First-principles data

adsorbate-free Ir(111), I atom (bonded to H, and to Ir of the surface) of intact adsorbed HI, surface coverage 0.98 nm⁻² | PBEsol ΔSCF on r2SCAN+rVV10 geometries (remark: its lab check passed, but had no case like this; at best metastable, as a reacted form is lower) | I 3d5/2 core-level binding energy relative to EF (calibrated against one experimental peak): 620.67 eV
monoclinic ZrO2, cobalt substituting for zirconium (CoZr), charge 0, spin 5/2, about C1 symmetry, nucleus: O with 1 Co at 1.84 Å and 2 Zr at 2.11 to 2.18 Å, 1.84 Å from the atom with the most spin | HSE06 | PAW-sphere p spin population of the atom: 0.260 electrons
a shorted capacitor of polar (Pca21) Hf0.5Zr0.5O2 (001) between RuAl(110) electrodes, 8 cation planes thick, ordered alloy, CsCl-type RuAl strained to fit the film, abrupt single-domain model, polarization counted from cubic fluorite, with 1 O added for each outermost cation at its top interface, polarized away from the top interface, planes counted from the interface that the polarization points away from | r2SCAN+rVV10 (remark: not checked against measurements; an electrode reconstructed) | layer-projected DOS at the Fermi energy, cation layer 1: 0.014 per eV per cation | layer-projected DOS at the Fermi energy, cation layer 2: 0.00087 per eV per cation | layer-projected DOS at the Fermi energy, cation layer 3: 5.2e-05 per eV per cation | layer-projected DOS at the Fermi energy, cation layer 4: 5.5e-06 per eV per cation | layer-projected DOS at the Fermi energy, cation layer 5: 2.9e-05 per eV per cation | layer-projected DOS at the Fermi energy, cation layer 6: 0.00037 per eV per cation
Os2Al3 in I4/mmm, isolated [110] wire in vacuum, 0.77 nm in diameter,, Al9Os6 per period, 15 atoms in total | PBEsol on rescaled r2SCAN geometries (remark: not checked against measurements) | energy per atom relative to the bulk crystal at 0 K: 1.111 eV per atom | excess energy per unit nominal surface area at 0 K: 2.51 J m-2
perovskite (SrZrO3)_8 cell with 1 O missing and Mg occupying 1 of the Zr positions, stress-free P1 cell, most stable ordering found, pseudocubic frame with a ≤ b ≤ c, single-domain state at 0 K, strain held fixed | r2SCAN+rVV10 with PBEsol's Born charges and ε∞ (remark: this method missed its lab check) | average total (electronic + ionic) dielectric constant: 29.1 | static k-value in the a direction: 32.4 | static permittivity εb: 27.6 | static dielectric constant along c: 27.2
the aqueous equilibrium [Ce(H2O)8]³⁺ + C2H4O7P2⁴⁻ ⇌ [Ce(C2H4O7P2)(H2O)4]⁻ + 4 H2O, ligand, in any protonation state: 1-hydroxyethane-1,1-diphosphonate | ωB97M-V/SMD//B3LYP-D4 with no outer waters (remark: this method missed its lab check; the method's mean absolute error on like measurements is 9.3 log units) | log10 K_assoc at T = 25 °C: 31.6 | standard Gibbs free energy of reaction at 25 °C: -180.5 kJ/mol
amorphous indium gallium zinc oxide with an atomic ratio of In:Ga:Zn = 2:3:1, O atom (of a hydroxyl; neighbours Ga at 2.00 Å (which has 4 O), In at 2.28 Å (5 O), Zn at 2.37 Å (5 O); H at 0.974 Å; 0.97 Å from the defect) at interstitial H (charge +1; as a hydroxyl; nearest metals Ga at 2.4 Å, Zn at 2.8 Å, In at 2.8 Å, In at 3.4 Å and In at 3.5 Å) | r2SCAN with a full core hole (remark: such values missed their lab check; a learned potential made the glass) | O K-edge onset energy relative to that of the same atom in the defect-free cell: 2.23 eV | O K-edge NEXAFS centroid shift referenced to the same atom without the defect: 0.68 eV
formation of [ReO3(C6H5O2)(H2O)] and H2O from [ReO3(OH)(H2O)] and C6H6O2 in aqueous solution, ligand, in any protonation state: catecholate | DLPNO-CCSD(T)/CBS//B3LYP-D4 plus ωB97M-V/SMD solvation with no outer waters (remark: not checked against measurements, and ωB97M-V/SMD's mean absolute error on binding constants is 9.3 log units) | log10(Keq) at T = 25 °C: -1.2
O interstitial near the Al2O3–Si(001) interface, 0.6 Å into the Si from interface 2, the lower (001) face of Si against Al2O3, bonded to 2 Si at charge 0, bonded to 2 Al at charge -2 | TASK (remark: one site in one model; one charge is only metastable; not converged with the cell's size; its depth differs with its charge; the same calculation in HSE06 missed its lab check) | Et − Ev (0/-1), Si: 1.74 eV | Et − Ev (0/-2), Si: 1.04 eV
Si3H8* dissociation to SiH3SiH2SiH2* + H* over Si-precovered, Si-terminated tetragonal WSi2(112) (14.5 adatoms/nm²), in-plane cell area 1.24 nm² | r2SCAN+rVV10//rev-vdW-DF2 (remark: the same calculation in rev-vdW-DF2 missed its lab check on clean surfaces' barriers; the surface itself rearranges; the layer rearranges into a lower form than its reference; an adsorbed state may be short-lived; the barrier may be far too high, as the path may not begin at the reactant's lowest pose; the search may have missed a lower arrangement of the layer) | energy barrier for the surface reaction from the adsorbed initial state: 0.66 eV
hydroxylated anatase TiO2(001) slab with 4.7 terminally bound OH per nm² of surface, Ti atom (in I2Ti; bonded to 2 I, and to 2 O of the surface) of the adsorbed product of the step O-H* + O-TiI3* → (O)2TiI2* + HI (earlier: TiI4 binds at O-H and loses I as HI), surface coverage 0.78 nm⁻² | HSE06 ΔSCF on r2SCAN+rVV10 geometries (remark: its lab check passed, but had no case like this; the real surface's full reconstruction is left out; the product may have lower forms; less sure for a transition metal in a compound) | ΔEB(Ti 2p3/2) relative to the substrate line: -1.24 eV
reaction Ni(CH2CHCH2)(Cp)* → Ni(Cp)* + CH2CHCH2* on Ni/Si-terminated NiSi(111) precovered with 2.6 H per nm², in-plane cell area 1.16 nm² | optB88-vdW//rev-vdW-DF2 (remark: the same calculation in rev-vdW-DF2 missed its lab check on clean surfaces' barriers; the layer rearranges into a higher form than its reference, and a lower one may exist; the barrier may be too high, as the path starts above the reactants' lowest state) | energy barrier for the surface reaction from the adsorbed initial state: 0.92 eV
InGaZnO4 (R3m) with As on 11.1% of the Zn sites (1.4×10²¹ cm⁻³), crystal with Ga and Zn in separate layers, periodic array of neutral dopants, at the undoped r2SCAN lattice, site symmetry 1, no spin-orbit coupling | r2SCAN (remark: the same calculation in HSE06 missed its lab check; another form is close in energy, and other methods may prefer it) | calculated energy gap change due to doping, between the band edges of host character: 0.267 eV
amorphous indium gallium zinc oxide with an atomic ratio of In:Ga:Zn = 3:2:1, O atom (neighbours Ga at 1.89 Å (which has 4 O), Zn at 2.05 Å (5 O), Ga at 2.08 Å (5 O), In at 2.14 Å (5 O)), no defects, quench #5, broadening = 1 eV, energy calibrated to expt. ZnO peak | r2SCAN with half a core hole (remark: not checked against measurements; a learned potential made the glass) | X-ray absorption cross-section σ at O K-edge peak 1 of 2: 0.98 Mb | oxygen K-edge photoabsorption cross section at peak 2 of 2: 1.41 Mb
polar orthorhombic Hf0.5Zr0.5O2 (S.G. 29, Pca21), 3.12% O site vacancies, uncompensated, polar-phase (111) in-plane lattice, ε∥ = 0%, this phase in its lowest-energy epitaxial orientation, single quasirandom Hf16Zr16O62 supercell | LDA (remark: not checked against measurements) | short lattice constant of the pseudocubic cell: 4.990 Å | intermediate pseudocubic lattice constant: 5.002 Å | longest pseudocubic lattice parameter: 5.195 Å
cubic SrTiO3 in Pm-3m, Rh on Ti's site | DD-RSH-CAM (remark: a further charge may be stable) | lowest stable charge state q: -1 e
atomic N adsorbed on β-Si3N4(0001) with 6.0 Si-H and 6.0 NH per nm², coverage of 0.67 nm⁻² | r2SCAN+rVV10 (remark: at best metastable, as a reacted form is lower in r2SCAN+rVV10; a bond of the surface opens) | surface preparation energy (distortion to the adsorption geometry): 4.22 eV | interaction energy between the distorted adsorbate and distorted surface: -6.00 eV | ΔEc,nl on adsorption (nonlocal dispersion term): -0.10 eV | ΔE_ZPE on adsorption: 0.12 eV | highest harmonic ν̃ of the adsorbate: 1422 cm⁻¹
Ga2O3 in R-3c, α-Al2O3 structure type, tensile axis ∥ [2-1-10], other σij = 0 | PBEsol (remark: past the first instability in r2SCAN) | tensile stress (true) at 11.9% extension: 24.3 GPa | tensile stress (true) at 12.5% extension: 24.2 GPa | tensile stress (true) at 13.1% extension: 23.8 GPa | tensile stress (true) at 13.8% extension: 23.0 GPa | tensile stress (true) at 15% extension: 19.4 GPa
migration of the B atom deeper into Nb at its (110) surface, boron at 1.6 atoms per nm², moving from its lowest energy minimum at depths up to 2.15 Å to its lowest at depths of 2.15 to 4.3 Å | rev-vdW-DF2 + harmonic transition-state theory (remark: not checked against measurements) | log10 k (k in s⁻¹) at 200 °C: -1.5 | log10 k (k in s⁻¹) at 300 °C: 1.0 | log10 k (k in s⁻¹) at 400 °C: 2.8
amorphous In-Zn mixed oxide with a molar In-to-Zn ratio of 1:5, random atom, without defects | LAK ΔSCF on r2SCAN geometries (remark: not checked against measurements; a learned potential made the glass) | average In 3d binding energy shift of 12 sites with respect to the In average in the defect-free film: -0.19 eV | lowest In 3d core-level shift among 12 sites, relative to the mean In 3d binding energy of the defect-free film: -0.57 eV | highest In 3d core-level shift among 12 sites, relative to the mean In 3d binding energy of the defect-free film: 0.34 eV | 1-standard-deviation spread of the In 3d XPS chemical shift over 12 sites: 0.28 eV | mean shift in In 3d core-electron binding energy (ΔCEBE) across the 4 sites whose first coordination shell is 5 O, measured from the In average in the defect-free film: -0.24 eV | mean shift in In 3d core-electron binding energy (ΔCEBE) across the 6 sites whose first coordination shell is 6 O, measured from the In average in the defect-free film: -0.31 eV
sinoite (Si2N2O), vanadium substituting for silicon, most stable geometry for each charge state | r2SCAN (remark: not checked against measurements) | relaxation volume ΔV_rel of the 0 charge state: 6.7 Å3
amorphous Ga-Zn mixed oxide with a molar Ga-to-Zn ratio of 2:1, O atom (bonded to 3 Ga; 2.49 Å from the defect) at an O vacancy with one H 2.2 Å away (charge -1; as H on metal; the missing O was bonded to 2 Ga and 1 Zn; the metals nearest to the vacant site are Ga at 1.2 Å, Zn at 1.9 Å, Ga at 2.4 Å, Ga at 2.7 Å and Zn at 3.1 Å) | r2SCAN (remark: not checked against measurements; a learned potential made the glass; metals trap two of the electrons; without the cell's charged background, about 0.2 eV higher per unit of positive charge; with the core hole its sign may differ) | initial-state O 1s core-level shift (CLS) from the mean O binding energy in the defect-free film: -0.31 eV | defect-induced initial-state shift in the O 1s binding energy of the same atom: -0.40 eV
HfO2:Y (12.5 cat%) in the monoclinic P21/c phase with compensating V_O on 3.12% of sites, polar-phase (001) in-plane lattice, ε∥ = +2%, this phase in its lowest-energy epitaxial orientation, single quasirandom Hf28Y4O62 supercell | r2SCAN (remark: not checked against measurements) | one third of the trace of the static dielectric tensor at fixed strain: 17.5 | clamped out-of-plane static permittivity, with the long and twofold axes both in the film plane: 19.4 | orientationally averaged ε∞: 4.41 | minimum principal value of the static relative permittivity tensor at fixed strain: 15.3 | median principal value of the static relative permittivity tensor, constant strain: 17.7 | highest principal component of the static clamped-strain permittivity: 19.5
wurtzite AlN in P63mc, interstitial N, net spin 0 μB at charge +3 and 1 μB at charge +2 | HSE06 | generalised configuration coordinate offset ΔQ between the +3 and +2 charge states: 3.09 amu^½ Å | maximum atomic displacement between charge states +3 and +2: 0.48 Å
gaseous HfCp2Cl, name: chlorobis(cyclopentadienyl)hafnium | binary-encounter-Bethe (BEB) theory on G0W0 levels//ωB97X-D3(BJ) (remark: not checked against measurements) | electron-impact ionisation rate coefficient for Maxwellian electrons at kT = 2 eV: 2.3e-15 m³/s | electron-impact ionisation rate coefficient for Maxwellian electrons at kT = 3 eV: 1.2e-14 m³/s | electron-impact ionisation rate coefficient for Maxwellian electrons at kT = 5 eV: 6e-14 m³/s | electron-impact ionisation rate coefficient for Maxwellian electrons at kT = 10 eV: 2.6e-13 m³/s
diamond-cubic Ge in Fd-3m, N on Ge's site next to a vacancy of Ge, at the measured lattice, charge -3, C3v symmetry, local vibrational mode: the only one, 2-fold degenerate | r2SCAN | fractional contribution of the defect's nitrogen atom to the kinetic energy of the mode: 0.92 | mode KE fraction on one Ge at 1.96 Å from defect N (max. of 3 values): 0.03 | fraction of the mode's kinetic energy on a Ge atom 1.96 Å from the defect's N atom (2nd largest fraction among 3 such atoms): 0.03 | mode KE fraction on one Ge at 1.96 Å from defect N (3rd highest of 3 values): 0.03
interstitial O in loosely packed, low-density amorphous InGaZnO4 (5.24 g/cm³) | HISS (remark: a learned potential made the glass; not checked against measurements; it may sooner change its charge at some sites; a lower hop is often missed; the sites that gave a value needn't be typical) | standard deviation over sites of the lowest single-hop barrier (charge -2, the spare oxide ion moves on): 0.48 eV
InP in F-43m, substitutional Mg on the In site at the In-core 30° Shockley partial, Burgers vector 1/6⟨112⟩, line along ⟨110⟩, glide plane (111), core structure: glide set, with its core atoms paired along the line, one defect per 16.7 Å of line | r2SCAN | Mg nearest-neighbour distance at the dislocation core (q = +1): 2.45 Å | Löwdin charge on Mg at the dislocation core in charge state +1: 1.42 e | distance r from the core center, most stable site, charge state +1: 0.8 Å | Voronoi excess volume, before segregation, of its most favourable core site at charge +1: 5.0 %
N on Si's site near the interface of pseudomorphic Si0.75Ge0.25 on Si(001), 0.3 Å into the Si0.75Ge0.25 from interface 1 | r2SCAN (remark: one site in one model; the same calculation in HSE06 missed its lab check) | energy of the 0/-1 transition level relative to the valence-band edge of Si0.75Ge0.25: 0.34 eV
Rh(100): SiHSiH* → 2 SiH* | RPBE//rev-vdW-DF2 (remark: not checked against measurements; an adsorbate has partly split) | ΔE_rxn (species adsorbed separately): -0.03 eV
interstitially incorporated P in amorphous NbN, starting positions at the largest voids, after relaxation, mean over sites | RPBE on r2SCAN geometries (remark: not checked against measurements; a learned potential made the glass; the glass settled further at some sites) | solution energy relative to bulk P: 0.88 eV
SiC in P6_3mc, Mo_Si at the C core of the vacancy-type Frank partial, 4H polytype, b = 1/4[0001], line direction ⟨11-20⟩, fault plane (0001), lowest-energy core found, one defect every 12.3 Å along the line | r2SCAN (remark: this method missed its lab check in Si) | binding energy to the dislocation (positive = attractive) at a Fermi level 0.57 eV above the VBM: 2.25 eV | binding energy to the dislocation (positive = attractive) at a Fermi level 1.74 eV above the VBM: 2.35 eV